Computed values

r2SCAN predicts that MgZrNi2 (Amm2) has a calculated band gap of 0.0 eV.